Calculated properties

At the rev-vdW-DF2 level, Ti(CH3)Cl3_ads + H_ads → TiCl3_ads + CH4_ads on mixed Si/Ti-terminated C54-TiSi2(131) (a < b < c) shows a TS Ti···C distance (bond cleavage) of 2.23 angstrom, a C-H bond length in the transition state (forming bond) of 1.73 angstrom, a magnitude of the imaginary frequency at the transition state in the rigid-slab approximation of 818 cm-1, a net Bader charge on the adsorbate in the activated complex of -0.84 e and a zero-point vibrational energy correction to the forward reaction barrier of -0.01 eV. At the transition-state theory on rev-vdW-DF2//r2SCAN+rVV10 level, the reaction O-H* + O-SiH(NMe2)2* → (O)2SiH(NMe2)* + HNMe2 (later ligand exchange; following O-H* + SiH(NMe2)3 → O-SiH(NMe2)2* + HNMe2; the grafted Si is bonded to one O of the surface) on hydroxylated monoclinic HfO2(001), with 7.6 bridging OH per nm² (1.06 nm² cell) (remark: r2SCAN+rVV10 missed its lab check on barriers; a higher saddle may lie on the way; a lower path may exist; the products lie above the transition state) shows a log_10 of the elementary rate constant k in s⁻¹ for passage over the barrier at T = 100 °C of 1.3, a log_10 of the elementary rate constant k in s⁻¹ for passage over the barrier at T = 200 °C of 3.7, a log_10 of the elementary rate constant k in s⁻¹ for passage over the barrier at T = 300 °C of 5.2 and a log_10 of the elementary rate constant k in s⁻¹ for passage over the barrier at T = 400 °C of 6.3.